Calculated properties

1. stannic oxide (Pbca, No. 61): PBEsol (remark: without LO-TO splitting) highest zone-center phonon 734 cm-1 [observed: SnO2 (rutile, P42/mnm): highest zone-centre phonon = 782 cm⁻¹ (single crystal, B2g)]
2. Cd2Hg2SeS2Te (Pm): optB88-vdW (remark: without LO-TO splitting) highest zone-center phonon 248 cm-1
3. HfTiSi (Ima2): PBEsol (remark: without LO-TO splitting) highest zone-center phonon 401 cm-1
4. HgZnSn2Sb4 (I-4, No. 82): GAM (remark: without LO-TO splitting) highest zone-center phonon 161 cm-1
5. Sb4AlN5 (R3m), on the lattice of In4AlN5: r²SCAN (remark: without LO-TO splitting) highest zone-center phonon 701 cm-1
6. La5ScIn2N2 (I4/mmm, No. 139): PBEsol (remark: without LO-TO splitting) highest zone-center phonon 412 cm-1
7. Cu2ZnCdV2O8 (C2/m), +1.5% biaxial strain in the (001) plane: PBEsol (remark: without LO-TO splitting) highest zone-center phonon 813 cm-1
8. YAuO2 (R-3m, No. 166): MACE-MPA-0 (machine-learned potential) (remark: without LO-TO splitting) highest zone-center phonon 619 cm-1
9. CaVMnP2 (I-4m2, No. 119): PBEsol (remark: without LO-TO splitting) highest zone-center phonon 396 cm-1
10. Zn4AsPN6 (Cm, No. 8), (010) biaxial strain, ε = +1%: r²SCAN (remark: without LO-TO splitting) highest zone-center phonon 939 cm-1
11. LiScSe2 (P-3m1, No. 164): PET-OMAD-S (machine-learned potential) (remark: without LO-TO splitting) highest zone-center phonon 368 cm-1
12. vanadium disilicide (P6_222, No. 180), keeping the HfSi2 lattice: PET-MAD-S 1.6 (machine-learned potential) (remark: without LO-TO splitting) highest zone-center phonon 278 cm-1
13. In3GaSe2S2 (Cm, No. 8), under 3 GPa: HSE06+D3(BJ) (remark: without LO-TO splitting) highest zone-center phonon 313 cm-1
14. CuInSiS4 (I-4, No. 82): r2SCAN+D4 (remark: without LO-TO splitting) highest zone-center phonon 525 cm-1
15. AgNiZn2 (P4/mmm, No. 123), keeping the RhNiZn2 lattice: PET-OMat-S (machine-learned potential) (remark: without LO-TO splitting) highest zone-center phonon 263 cm-1
16. KLuPo2 (P6_3/mmc, No. 194): PET-MAD-S 1.6 (machine-learned potential) (remark: without LO-TO splitting) highest zone-center phonon 147 cm-1